First-principles data

crystal	functional	F-B bond length in the transition state (breaking bond) [angstrom]	ν‡ (magnitude of the imaginary frequency, fixed slab) [cm^-1]	net atomic Bader charges summed over the adsorbate in the transition state [e]	change in forward activation energy on including zero-point energy [eV]
the reaction BF3* → BF2* + F* on Rh(211)	rev-vdW-DF2	2.02	242	-0.49	-0.06